DFT results

With DD-PBE0 on HSE06 geometries, we obtain for Pd on Al's site in wurtzite AlN (P63mc) (charge +2, spin 1/2, about Cs symmetry, nucleus: Al with 4 N at 1.87 to 1.96 Å, 3.21 Å from the atom with the most spin, mean of 2 alike) a quadrupole coupling eQVzz/h of ²⁷Al of 6.37 MHz and a net spin on the atom (in its Voronoi cell) of 0.002 electrons. With DD-PBE0 on HSE06 geometries, we obtain for a F–Mg defect pair (F_O–Mg_Al) in theta-aluminum oxide (C2/m) (charge -1, spin 1/2, on the O site with 3 Al at a mean 1.83 Å and the Al site with 6 O at a mean 1.93 Å, about C1 symmetry, nucleus: Al with 4 O at 1.74 to 1.84 Å, 2.63 Å from the atom with the most spin) (remark: this charge is never the stable one) a quadrupole coupling eQVzz/h of ²⁷Al of -7.39 MHz and a net spin on the atom (in its Voronoi cell) of 0.179 electrons.